Calculated properties

reaction GeH2(GeH3)-GeH3 + HF2⁻ (Ge-Ge cleavage, aqueous, Ge cluster model), explicit solvation by 4 extra waters, 1 molar etchant, direct channel, not via an adduct by ωB97M-V/SMD//B3LYP-D4 (remark: this method missed its lab check) -> electronic energy of the reactant complex relative to the isolated reactants -25.2 kJ mol⁻¹, electronic energy of the post-cleavage intermediate (new group on the central atom) minus the sum of the electronic energies of the isolated reactants 96.7 kJ mol⁻¹
aqueous oxidation of the Ge-Si bond of Ge(OH)-Si at a corner of a ten-atom cage cut from silicon and capped with H, as on a (111) face, with Si elsewhere (a cluster model of SiGe) by HO2⁻, stepwise oxidation mechanism, 3 additional explicit waters, etchant concentration 1 mol/L by ωB97M-V/SMD//B3LYP-D4 (remark: this method missed its lab check) -> electronic energy of the reactant complex relative to the isolated reactants -48.1 kJ mol⁻¹, electronic energy ΔE of the first TS (formation of the silicon-oxygen bond) with the isolated reactants as zero -30.7 kJ mol⁻¹, ΔE_INT with the bond unbroken vs. separated reactants -68.3 kJ mol⁻¹, electronic energy of the second transition state relative to the separated reactants (Ge-O forms, Ge-Si breaks and O-O breaks) -36.6 kJ/mol, electronic energy change from the isolated reactants to the product complex -478.0 kJ mol⁻¹
H3PO4-assisted Si-N hydrolysis step in aqueous etching of SiCN (modeled by the Si(OH)3-NHSi(CH3)3 cluster), 3 additional explicit H₂O, etchant at 1 mol L⁻¹, associative reaction path by ωB97M-V/SMD//B3LYP-D4 (remark: this method missed its lab check) -> electronic energy of the reactant complex relative to the isolated reactants -75.7 kJ mol⁻¹, electronic energy ΔE of the first TS (formation of the silicon-oxygen bond) with the isolated reactants as zero -52.3 kJ mol⁻¹, electronic energy of formation of the first intermediate (adduct) from the isolated reactants -63.2 kJ mol⁻¹, electronic energy change from the isolated reactants to transition state 2 (hydrogen transfer) -58.3 kJ mol⁻¹, E_elec rel. to isolated reactants (2nd intermediate, adduct) -63.1 kJ mol⁻¹, electronic energy change from the separated reactants to transition state 3 (Si-N bond dissociation) -43.3 kJ mol⁻¹
Ti–O bond cleavage in TiF3-OTi(OH)3 (a cluster model of TiO2) by HCl in aqueous solution, 3 more waters included explicitly, 1 mol dm⁻³ etchant with its components already associated, metal first takes up the new ligand by ωB97M-V/SMD//B3LYP-D4 (remark: this method missed its lab check; includes the metal's uptake of water; the metal may hold too few waters; forms with a further bridge, which can be much lower, were left out) -> electronic energy of the reactant complex relative to the isolated reactants -127.0 kJ mol⁻¹, electronic energy ΔE of the first TS (formation of the titanium-chlorine bond) with the isolated reactants as zero -110.1 kJ mol⁻¹, ΔE_elec of Int1 (incoming non-aqua ligand coordinated to the metal, bond not yet cleaved) relative to infinitely separated reactants -137.3 kJ mol⁻¹, electronic energy change from the separated reactants to transition state 3 (Ti-O bond dissociation) -72.3 kJ mol⁻¹
reaction in which the OH⁻ anion, accompanied by the N(CH3)4⁺ cation, splits the Si–C bond of Si(OH)2F–CH3 (a cluster model of a low-permittivity organosilicate) in water, reactants plus 3 explicit H2O, preformed etchant complex conc. 1 M, associative mechanism by ωB97M-V/SMD//B3LYP-D4 (remark: this method missed its lab check) -> electronic energy of the reactant complex relative to the isolated reactants -88.7 kJ mol⁻¹, electronic energy ΔE of the first TS (formation of the silicon-oxygen bond) with the isolated reactants as zero -40.8 kJ mol⁻¹, electronic energy of the intermediate adduct with respect to the isolated reactants -76.6 kJ mol⁻¹, electronic energy of the second transition state (Si–C bond breaking with hydrogen transfer) with respect to the isolated reactants 50.6 kJ mol⁻¹, electronic energy change from the isolated reactants to the product complex -168.0 kJ mol⁻¹
Ge-H bond oxidation by aqueous HO2⁻ (SiGe cluster model Ge(GeH3)(SiH3)2-H), 3 additional explicit water molecules, 1 M etchant, single-step oxidation by ωB97M-V/SMD//B3LYP-D4 (remark: this method missed its lab check) -> electronic energy of the reactant complex relative to the isolated reactants -26.5 kJ mol⁻¹, electronic energy change from the isolated reactants to the product complex -384.4 kJ mol⁻¹
Si–N scission in SiCN by F⁻(aq) with NH4⁺(aq) (cluster model: Si(CH3)2(NH2)-NHSiH3), reactants plus 3 explicit H2O, preformed etchant complex conc. 1 M, associative mechanism by ωB97M-V/SMD//B3LYP-D4 (remark: this method missed its lab check) -> electronic energy of the reactant complex relative to the isolated reactants -41.1 kJ mol⁻¹, electronic energy of the first transition structure (Si–F formation accompanied by H transfer) measured from the reactants at infinite separation 8.9 kJ mol⁻¹, electronic energy of the intermediate adduct with respect to the isolated reactants -28.0 kJ mol⁻¹, E_el(TS2, Si–N cleavage) − E_el(separated reactants) -28.3 kJ mol⁻¹, electronic energy change from the isolated reactants to the product complex -88.9 kJ mol⁻¹
Si-Si oxidation in SiH2(OH)-SiH3 (Si cluster model) by aqueous H2O2 + HF, 3 more explicit waters, c(etchant) = 1 mol/L, etchant preassembled, oxidation in multiple steps by ωB97M-V/SMD//B3LYP-D4 (remark: this method missed its lab check) -> electronic energy of the reactant complex relative to the isolated reactants -32.0 kJ mol⁻¹, electronic energy of TS1 (Si–O bond formation and 5 H transfers) relative to the separated reactants 20.1 kJ mol⁻¹, electronic energy of the intermediate adduct with respect to the isolated reactants -10.1 kJ mol⁻¹, electronic energy of the second transition state relative to the separated reactants (Si-O forms, Si-Si breaks, O-O breaks and 2 H transfers) 52.2 kJ/mol, electronic energy change from the isolated reactants to the product complex -573.7 kJ mol⁻¹
rupture of the Si–N linkage of Si(NH2)F2–N(SiH3)2 (a molecular model of silicon nitride) by H3PO4 and H3O⁺ acting together in water, reactants plus 3 explicit H2O, preformed etchant complex conc. 1 M, associative mechanism by ωB97M-V/SMD//B3LYP-D4 (remark: this method missed its lab check) -> electronic energy of the reactant complex relative to the isolated reactants -63.3 kJ mol⁻¹, electronic energy of formation of the first intermediate (adduct) from the isolated reactants -103.7 kJ mol⁻¹, electronic energy at the second saddle point (forming Si···O bond) with the separated reactants taken as zero -86.1 kJ mol⁻¹, E_elec rel. to isolated reactants (2nd intermediate, adduct) -118.0 kJ mol⁻¹, electronic energy change from the separated reactants to transition state 3 (hydrogen transfer) -83.3 kJ mol⁻¹, electronic energy of INT3 (adduct) relative to the separated reactants -142.6 kJ mol⁻¹
the aqueous cleavage of the Si-O bond of Si((CH2)3NH2)(OH)2-OSiH3 (a cluster model of a low-k film or a silane's monolayer) by water (helped by H3PO4), 3 further explicit waters, etchant at 1 mol/L, associative path by ωB97M-V/SMD//B3LYP-D4 (remark: this method missed its lab check) -> electronic energy of the reactant complex relative to the isolated reactants -99.2 kJ mol⁻¹, electronic energy of the first transition structure (Si–O formation accompanied by H transfer) measured from the reactants at infinite separation -41.0 kJ mol⁻¹, electronic energy of the intermediate adduct with respect to the isolated reactants -41.1 kJ mol⁻¹, electronic energy of the second transition state (Si–O bond breaking with hydrogen transfer) with respect to the isolated reactants -34.5 kJ mol⁻¹, electronic energy change from the isolated reactants to the product complex -91.6 kJ mol⁻¹
Si-O bond-breaking step in wet etching of Ti silicate by aqueous H3PO4 (cluster model SiF3-OTi(OH)3), 3 additional explicit H₂O, etchant at 1 mol L⁻¹, associative reaction path by ωB97M-V/SMD//B3LYP-D4 (remark: this method missed its lab check; includes the metal's uptake of water; the metal may hold too few waters; forms with a further bridge, which can be much lower, were left out) -> electronic energy of the reactant complex relative to the isolated reactants -96.4 kJ mol⁻¹, electronic energy ΔE of the first TS (formation of the silicon-oxygen bond) with the isolated reactants as zero -76.8 kJ mol⁻¹, electronic energy of formation of the first intermediate (adduct) from the isolated reactants -103.4 kJ mol⁻¹, ΔE_elec of transition state TS2 (2-fold H transfer) vs. separated reactants -64.8 kJ mol⁻¹, E_elec rel. to isolated reactants (2nd intermediate, adduct) -89.3 kJ mol⁻¹, electronic energy change from the isolated reactants to the product complex -81.4 kJ mol⁻¹
Al–O bond cleavage in Al(OH)F(H2O)-OAl(OH)2(H2O) (a cluster model of Al2O3) by H3PO4 in aqueous solution, 1 M etchant, 3 more waters treated explicitly, bond from the metal to the incoming group forms first by ωB97M-V/SMD//B3LYP-D4 (remark: this method missed its lab check; includes the metal's uptake of water; the metal may hold too few waters; forms with a further bridge, which can be much lower, were left out) -> electronic energy of the reactant complex relative to the isolated reactants -148.9 kJ mol⁻¹, electronic energy ΔE of the first TS (formation of the aluminum-oxygen bond) with the isolated reactants as zero -119.1 kJ mol⁻¹, INT electronic energy vs. separated reactants (non-water ligand added to metal, target bond unbroken) -175.2 kJ mol⁻¹, E_el(TS2, Al–O cleavage) − E_el(separated reactants) -115.6 kJ mol⁻¹, electronic energy change from the isolated reactants to the product complex -162.6 kJ mol⁻¹
the aqueous cleavage of the Ge-Si bond of GeH2-Si on an edge of a ten-atom cage cut from silicon and capped with H, as on a (100) face, with Si elsewhere (a cluster model of SiGe) by OH⁻, 3 further explicit waters, etchant at 1 mol/L, direct path with no adduct by ωB97M-V/SMD//B3LYP-D4 (remark: this method missed its lab check) -> electronic energy of the reactant complex relative to the isolated reactants -25.7 kJ mol⁻¹, electronic energy of the post-cleavage intermediate (new group on the central atom) minus the sum of the electronic energies of the isolated reactants 16.4 kJ mol⁻¹, electronic energy change from the isolated reactants to transition state 2 (hydrogen transfer) 64.0 kJ mol⁻¹, electronic energy change from the isolated reactants to the product complex -5.3 kJ mol⁻¹
aqueous cleavage of the Si-Si bond of SiH(OSiH3)(SiH3)-SiH3 (a cluster model of silicon's native oxide) by water (helped by NH3), 3 additional explicit H₂O, etchant at 1 mol L⁻¹, associative reaction path by ωB97M-V/SMD//B3LYP-D4 (remark: this method missed its lab check) -> electronic energy of the reactant complex relative to the isolated reactants -27.4 kJ mol⁻¹, electronic energy of the first transition structure (Si–O formation accompanied by H transfer) measured from the reactants at infinite separation -10.1 kJ mol⁻¹, electronic energy of formation of the first intermediate (adduct) from the isolated reactants -29.2 kJ mol⁻¹, relative electronic energy of TS2 (Si–Si scission, separated reactants = 0) -18.1 kJ mol⁻¹, E_elec rel. to isolated reactants (2nd intermediate, bond broken, new group on centre) -27.8 kJ mol⁻¹, electronic energy change from the separated reactants to transition state 3 (hydrogen transfer) -16.5 kJ mol⁻¹
aqueous cleavage of the Si-B bond of SiH2(OH)-BH3⁻ (a cluster model of boron-doped silicon) by acid hydrolysis with H3O⁺, explicit solvation by 3 extra waters, 1 molar etchant, direct channel, not via an adduct by ωB97M-V/SMD//B3LYP-D4 (remark: this method missed its lab check; probably too high, as the hydronium must stay beside the bond) -> electronic energy of the reactant complex relative to the isolated reactants -48.8 kJ mol⁻¹, first transition-state electronic energy relative to separated reactants (H-transfer step) 12.9 kJ mol⁻¹, ΔE_INT with the bond unbroken vs. separated reactants -64.8 kJ mol⁻¹, electronic energy of the second transition state relative to the separated reactants (Si-O forms and Si-B breaks) -49.4 kJ/mol, electronic energy change from the isolated reactants to the product complex -129.3 kJ mol⁻¹
aqueous cleavage of the Ti-N bond of Ti(NH2)3-NHTi(NH2)3 (a cluster model of a nitrogen-rich nitride of Ti) by H3PO4, 1 M etchant, 3 more waters treated explicitly, bond from the metal to the incoming group forms first by ωB97M-V/SMD//B3LYP-D4 (remark: this method missed its lab check; includes the metal's uptake of water; the metal may hold too few waters; forms with a further bridge, which can be much lower, were left out) -> electronic energy of the reactant complex relative to the isolated reactants -586.4 kJ mol⁻¹, electronic energy ΔE of the first TS (formation of the titanium-oxygen bond) with the isolated reactants as zero -576.9 kJ mol⁻¹, INT electronic energy vs. separated reactants (non-water ligand added to metal, target bond unbroken) -642.9 kJ mol⁻¹, electronic energy of the second transition state relative to the separated reactants (Ti-O forms and Ti-N breaks) -581.3 kJ/mol
HF/HCl-induced Si–O scission in Si(OSiH3)(OH)F-OSiH3 (a cluster mimicking SiO2) in aqueous medium, reactants plus 3 explicit H2O, preformed etchant complex conc. 1 M, associative mechanism by ωB97M-V/SMD//B3LYP-D4 (remark: this method missed its lab check) -> electronic energy of the reactant complex relative to the isolated reactants -51.5 kJ mol⁻¹, electronic energy of the first transition structure (Si–F formation accompanied by H transfer) measured from the reactants at infinite separation -30.7 kJ mol⁻¹, electronic energy of formation of the first intermediate (adduct) from the isolated reactants -50.9 kJ mol⁻¹, electronic energy change from the isolated reactants to transition state 2 (hydrogen transfer) -37.8 kJ mol⁻¹, E_elec rel. to isolated reactants (2nd intermediate, adduct) -44.1 kJ mol⁻¹, electronic energy change from the separated reactants to transition state 3 (Si-O bond dissociation) -40.5 kJ mol⁻¹
Si–Ge scission in SiGe by F⁻(aq) with NH4⁺(aq) (cluster model: SiH(GeH3)2-GeH3), reactants plus 3 explicit H2O, preformed etchant complex conc. 1 M, associative mechanism by ωB97M-V/SMD//B3LYP-D4 (remark: this method missed its lab check) -> electronic energy of the reactant complex relative to the isolated reactants -28.9 kJ mol⁻¹, electronic energy of formation of the first intermediate (adduct) from the isolated reactants -5.8 kJ mol⁻¹, E_elec rel. to isolated reactants (2nd intermediate, bond broken, new group on centre) 22.6 kJ mol⁻¹, relative electronic energy of TS3 (Si-O bond formation with one H transfer) vs. separated reactants 49.2 kJ mol⁻¹, electronic energy change from the isolated reactants to the product complex -57.0 kJ mol⁻¹
Si-N cleavage reaction in silicon nitride wet etching by aqueous H2F3⁻ (model cluster Si(NH2)2(OH)-NH2), 3 additional explicit H₂O, etchant at 1 mol L⁻¹, associative reaction path by ωB97M-V/SMD//B3LYP-D4 (remark: this method missed its lab check) -> electronic energy of the reactant complex relative to the isolated reactants -73.6 kJ mol⁻¹, electronic energy ΔE of the first TS (formation of the silicon-fluorine bond) with the isolated reactants as zero -53.3 kJ mol⁻¹, electronic energy of formation of the first intermediate (adduct) from the isolated reactants -124.6 kJ mol⁻¹, E_elec rel. to isolated reactants (2nd intermediate, adduct) -123.6 kJ mol⁻¹, E_el(TS2, Si–N cleavage) − E_el(separated reactants) -92.0 kJ mol⁻¹, electronic energy change from the isolated reactants to the product complex -181.8 kJ mol⁻¹
cleavage of the Si–N bond of the silicon nitride cluster model SiF3-NHSiH3 by HF in aqueous solution, 4 additional explicit H₂O, etchant at 1 mol L⁻¹, associative reaction path by ωB97M-V/SMD//B3LYP-D4 (remark: this method missed its lab check) -> electronic energy of the reactant complex relative to the isolated reactants -24.2 kJ mol⁻¹, electronic energy of the first transition structure (Si–F formation accompanied by H transfer) measured from the reactants at infinite separation -27.8 kJ mol⁻¹, electronic energy of formation of the first intermediate (adduct) from the isolated reactants -79.0 kJ mol⁻¹, electronic energy change from the isolated reactants to transition state 2 (hydrogen transfer) -61.9 kJ mol⁻¹, E_elec rel. to isolated reactants (2nd intermediate, adduct) -89.6 kJ mol⁻¹, third-transition-state electronic energy ΔE measured from the isolated reactants (Si–O bond making) -79.5 kJ mol⁻¹
splitting of the silicon model compound SiH(SiH3)2-SiH3 at the Si-Si bond by HF in water, explicit solvation by 6 extra waters, 1 molar etchant, direct channel, not via an adduct by ωB97M-V/SMD//B3LYP-D4 (remark: this method missed its lab check) -> electronic energy of the reactant complex relative to the isolated reactants -24.2 kJ mol⁻¹, electronic energy of the transition state relative to the separated reactants (Si-F forms, Si-Si breaks and H transfer) 66.6 kJ/mol, electronic energy change from the isolated reactants to the product complex -92.0 kJ mol⁻¹
the aqueous cleavage of the Ga-O bond of Ga(OH)2(H2O)-OGa(OH)2(H2O) (a cluster model of Ga2O3) by HCl, 3 further explicit waters, etchant at 1 mol/L, its parts already together, a path on which the metal first binds the new group by ωB97M-V/SMD//B3LYP-D4 (remark: this method missed its lab check; includes the metal's uptake of water; the metal may hold too few waters; forms with a further bridge, which can be much lower, were left out) -> electronic energy of the reactant complex relative to the isolated reactants -123.1 kJ mol⁻¹, electronic energy of the first transition structure (Ga–Cl formation accompanied by H transfer) measured from the reactants at infinite separation -107.6 kJ mol⁻¹
low-k OSG hydrolysis in water with NH3 assisting (cluster Si(OSiH3)2(OH)-CH3, Si-C bond broken), 3 additional explicit H₂O, etchant at 1 mol L⁻¹, associative reaction path by ωB97M-V/SMD//B3LYP-D4 (remark: this method missed its lab check) -> electronic energy of the reactant complex relative to the isolated reactants -49.1 kJ mol⁻¹, electronic energy of the first transition structure (Si–O formation accompanied by H transfer) measured from the reactants at infinite separation 3.8 kJ mol⁻¹, electronic energy of the intermediate adduct with respect to the isolated reactants -21.3 kJ mol⁻¹, electronic energy of the second transition state (Si–C bond breaking with hydrogen transfer) with respect to the isolated reactants 99.9 kJ mol⁻¹, electronic energy change from the isolated reactants to the product complex -129.9 kJ mol⁻¹
the aqueous cleavage of the Zr-O bond of Zr(OH)3-OZr(OH)3 (a cluster model of ZrO2) by F⁻, 1 further explicit water, etchant at 1 mol/L, a path on which the metal first binds the new group by ωB97M-V/SMD//B3LYP-D4 (remark: this method missed its lab check; includes the metal's uptake of water; the metal may hold too few waters; with so few waters the separated reactants lie too high, so the etchant seems too reactive; forms with a further bridge, which can be much lower, were left out) -> electronic energy of the reactant complex relative to the isolated reactants -96.9 kJ mol⁻¹, electronic energy ΔE of the first TS (formation of the zirconium-fluorine bond) with the isolated reactants as zero -80.0 kJ mol⁻¹, ΔE_elec of Int1 (incoming non-aqua ligand coordinated to the metal, bond not yet cleaved) relative to infinitely separated reactants -148.0 kJ mol⁻¹, electronic energy change from the isolated reactants to transition state 2 (hydrogen transfer) -81.4 kJ mol⁻¹, electronic energy of the second reaction intermediate referenced to the free reactants (before bond cleavage, metal bearing a new non-water ligand) -148.4 kJ mol⁻¹, electronic energy change from the separated reactants to transition state 3 (Zr-O bond dissociation) -93.8 kJ mol⁻¹